crystal, space group, system, functional, remark, result
amorphous SiO2 with 4.1 F per nm², -, "reaction MoCl5 → MoCl4* + Cl*, 1.45 nm² cell, gas at 10 Pa", transition-state theory on HSE06-D3(BJ)//r2SCAN+rVV10, r2SCAN+rVV10 missed its lab check on sticking probabilities; one patch of a glass that a learned potential made; the slab has a lower form; with estimated vibrations, log10 of the forward rate constant from the adsorbed state (s⁻¹) at 250 °C -15.4
Ti(N(CH3)2)3Cp adsorbed on Al-terminated γ-TiAl(110), -, -, detailed balance with unit sticking on r2SCAN+rVV10//rev-vdW-DF2, the same calculation in rev-vdW-DF2 missed its lab check on binding energies; the slab's lower magnetic state isn't used, log10(k_des/s⁻¹) at 200 °C 9.1; log10(k_des/s⁻¹) at 300 °C 11.0; log10(k_des/s⁻¹) at 400 °C 12.3
amorphous InGaZnO4 of low density (5.24 g/cm³), -, "Zn atom (bonded to 4 O and 1 H; to 4 O without the defect; 2.01 Å from the defect) at interstitial H (charge -1; as H on metal; nearest metals In at 1.8 Å, Zn at 2.0 Å, Zn at 2.4 Å, Zn at 2.5 Å and In at 3.2 Å)", r²SCAN, such values missed their lab check; a learned potential made the glass; usually not the lowest form at this charge, C_Q (e²qQ/h) of ⁶⁷Zn -27.6 MHz; electric field gradient asymmetry parameter 0.11
"freestanding (011)-oriented HfO2 thin film 8 cation layers thick, cut from the ferroelectric orthorhombic Pca2_1 phase", -, "c-axis polarization, 1 HF added to each side of the slab, in-plane cell area 37 Å²", r2SCAN+rVV10, not checked against measurements; it may have no barrier to the lower form; only metastable, "polar displacement ratio u_mid/u_bulk (mid-film component along u_bulk) 67 %; magnitude of the lateral cation–anion polar displacement at the film's mid-thickness 0.200 Å; polar shift of the cation sublattice against the anion sublattice at the slab center, toward the positive face 0.072 Å"
Si, "Fd-3m, #227", "interstitial potassium atom at a pure-edge Lomer dislocation, Burgers vector 1/2⟨110⟩, line along ⟨110⟩, glide plane (001), core structure: 5/7 ring, one defect per 15.4 Å of line", HSE06 on r2SCAN geometries, the same calculation in r2SCAN missed its lab check; the crystal between the cell's cores is strongly sheared, "defect–dislocation interaction energy at defect charge q = +1, with attraction counted as positive 3.51 eV"
HfZrO4, "P-1, #2", "Cu_Zr, chemically ordered alloy", r²SCAN, the spin is unsure, "m_loc(Cu), q = -2, PAW-sphere projection 0.65 Bohr magnetons"
3C-SiC, -, "Pt_C, charge state +2, free-carrier scattering neglected, defect concentration 1 × 10²⁰ cm⁻³", HSE06 (partly with r2SCAN force constants) + T-matrix and Boltzmann transport, "the same calculation in r2SCAN missed its lab check on dopants that give free carriers; from a small supercell, whose images affect the defect strongly", κ_lat at 300 K with the defects modeled as pure mass disorder 168 W m⁻¹ K⁻¹
decomposition of surface-bound O2 to 2 surface-bound oxygen atoms on Rh(111) already carrying 9.9 O per nm², -, supercell area of 1.01 nm², r2SCAN+rVV10//rev-vdW-DF2, "not checked against measurements; the layer rearranges into a higher form than its reference, and a lower one may exist; the search may have missed a lower arrangement of the layer; the slab's lower magnetic state isn't used", reaction energy at infinite separation of the adsorbed species -1.67 eV
AlN(10-10) with 1 ML NH2 atop surface Al and 1 ML H atop surface N (one per site), -, "band of the C-H stretch of CH3 bonded to N (the highest in wavenumber of 3 such; one mode per cell) at the reacting site after the step N-H* + Hf(NEtMe)4 → N-Hf(NEtMe)3* + HNEtMe, 0.9 nm² surface cell", r2SCAN+rVV10, noisy force constants; the product may have lower forms, harm. freq. 3139 cm⁻¹; 0→1 transition wavenumber (Morse oscillator estimate) 3015 cm⁻¹; ν̃_harm with H replaced by ²H 2316 cm⁻¹
reaction Ru(cymene)(chd)* → Ru(cyclo[CH2CHCHCHCHCH])(cymene)* + H* on Ru(0001) precovered with 3.8 NH per nm², -, "1.59 nm² cell, chd: 1,3-cyclohexadiene, cymene: p-cymene", optB88-vdW//rev-vdW-DF2, the same calculation in rev-vdW-DF2 missed its lab check on clean surfaces' barriers, activation energy from the adsorbed reactant 1.15 eV
Mg in place of Ti at the head-to-tail 90° domain wall on (101) in tetragonal PbTiO3, -, "charge -2, defect at (0.5, 0.5, 0.5) of the non-polar parent's cell, one defect per 89 Å² of wall", r2SCAN+rVV10, not checked against measurements; a lower bound, energy barrier for moving the defect-free domain wall over the same wall area 0.043 eV
"NH2- and NH-covered beta-phase Si3N4(0001) (6.0 and 6.0 per nm², respectively)", -, "C atom (in C13H17HfO; bonded to 3 H and O) of the adsorbed product of the step N-H* + Hf(MeCp)2Me(OMe) → N-Hf(MeCp)2(OMe)* + CH4, at a coverage of 0.67/nm²", HSE06 ΔSCF on r2SCAN+rVV10 geometries, not checked against measurements; the product may have lower forms, core-level C 1s binding-energy shift (relative to C bonded to 3 H and O in gaseous Hf(MeCp)2Me(OMe)) -0.87 eV
"thermal ALD of IrSi on Si-terminated IrSi(011) (axes b < a < c) from Ir(C2H4)2Cp, then SiHCl3, then H2", -, "doses: 10 Pa for 2 s then 100 Pa for 10 s then 100 Pa for 10 s, with 5 s purges", a mean-field microkinetic model on r2SCAN+rVV10//rev-vdW-DF2 (worse than guessing on published processes), "this model missed its lab check; growth from the precursor alone may be false; the model has no sink for the precursor's carbon, so any that stays limits growth; no growth of IrSi; that may be false, as this functional puts deposition too far uphill; not yet steady", net growth per cycle of iridium at a deposition temperature of 300 °C 0.00 atoms/nm²; net growth per cycle of silicon at a deposition temperature of 300 °C 0.00 atoms/nm²
"F⁻-assisted aqueous reaction Si(NHSiH3)2F-NHSiH3 + H2O (Si–N cleavage, silicon nitride cluster model)", -, "3 additional explicit H₂O, etchant at 1 mol L⁻¹, associative reaction path", r2SCAN-D4/SMD//B3LYP-D4, "this method missed its lab check; in ωB97M-V/SMD it lies below a neighboring minimum, so is no barrier from that side", "G(TS3, Si-N breaking) − ΣG(isolated reactants) at 25 °C 10.1 kJ mol⁻¹"
aqueous cleavage of the Si-O bond of Si(CH3)3-OSiH3 (a cluster model of a low-k organosilicate) by water (helped by NH4⁺), -, "direct mechanism with no adduct intermediate, 3 additional explicit waters, etchant concentration 1 mol/L", r2SCAN-D4/SMD//B3LYP-D4, this method missed its lab check, "Gibbs free energy of association of the separated reactants into the reactant complex at 25 °C 28.3 kJ mol⁻¹; Gibbs energy of the transition state relative to the separated reactants (Si-O forms, Si-O breaks and H transfer, 25 °C) 117.4 kJ/mol; Gibbs free energy of the product complex relative to the separated reactants at 25 °C 34.2 kJ mol⁻¹"